Calculated properties

* Al(hfac)(CH3) adsorbed on Rh(111), hfac: hexafluoroacetylacetonate: RPBE//rev-vdW-DF2 (remark: the same calculation in rev-vdW-DF2 missed its lab check) formation energy (against Al(s), CH4(g), H2O(g), HF(g) and H2(g)) 9.97 eV
* Al(C2H5)3F(ads) on RuAl(100) with Al termination: r2SCAN+rVV10//rev-vdW-DF2 (remark: the same calculation in rev-vdW-DF2 missed its lab check; some starts fell apart, so it may be short-lived) formation energy (against Al(s), CH4(g), HF(g) and H2(g)) 0.89 eV